First-principles data

At the DFT (r2SCAN) level, C-doped AlN (P63mc, 6.25% of Al sites substituted, 3.0×10²¹ cm⁻³) (neutral-dopant supercell, cell held at the pristine r2SCAN lattice, mirror-only site symmetry, spin-orbit coupling omitted) (remark: not checked against measurements) shows a calculated average majority-spin C p-level energy in the gap above the valence-band edge of 2.88 eV, a calculated lowest energy of the majority-spin C p-like state in the forbidden gap, measured from the valence-band maximum of 2.73 eV, a calculated upper edge of the majority-spin C p in-gap level relative to the VBM of 2.98 eV, an occupied fraction of the majority-spin C p-derived defect level in the energy gap of 100 % and a majority-spin C p gap-level weight on C of 48 %.